Computed values

r2SCAN predicts that pyrite iron(II) disulfide (Pa-3, cubic) has an inverse absorption coefficient α⁻¹ at 30.4 nm from time-dependent density functional theory of 50.9 nm, an inverse absorption coefficient α⁻¹ at 58.4 nm from time-dependent density functional theory of 6.7 nm, a reflectance at a wavelength of 30.4 nm from time-dependent density functional theory of 0.69 % and a reflectance at a wavelength of 58.4 nm from time-dependent density functional theory of 34.4 %.
r2SCAN gives β-silicon carbide an inverse absorption coefficient α⁻¹ at 30.4 nm from time-dependent density functional theory of 49.5 nm, an inverse absorption coefficient α⁻¹ at 58.4 nm from time-dependent density functional theory of 9.7 nm, a reflectance at a wavelength of 30.4 nm from time-dependent density functional theory of 0.80 % and a reflectance at a wavelength of 58.4 nm from time-dependent density functional theory of 44.9 %.
r2SCAN predicts that LiAl5S8 (F-43m) has an inverse absorption coefficient α⁻¹ at 30.4 nm from time-dependent density functional theory of 336.6 nm, an inverse absorption coefficient α⁻¹ at 58.4 nm from time-dependent density functional theory of 20.0 nm, a reflectance at a wavelength of 30.4 nm from time-dependent density functional theory of 0.29 % and a reflectance at a wavelength of 58.4 nm from time-dependent density functional theory of 12.2 %.
r2SCAN gives B6MoRe2 (R-3m, rhombohedral) an inverse absorption coefficient α⁻¹ at 30.4 nm from time-dependent density functional theory of 21.2 nm, an inverse absorption coefficient α⁻¹ at 58.4 nm from time-dependent density functional theory of 5.6 nm, a reflectance at a wavelength of 30.4 nm from time-dependent density functional theory of 0.83 % and a reflectance at a wavelength of 58.4 nm from time-dependent density functional theory of 47.3 %.